With PBEsol+D3(BJ), we obtain for the (0001) surface of 4H diamond (C) (P63/mmc) (12.4 Å film, hydrogen-capped) an ionization energy of 3.24 eV.

With LDA, we obtain for the (100) surface of Si2CGe (Pmn21) (10.2 Å film) an ionization energy of 4.97 eV.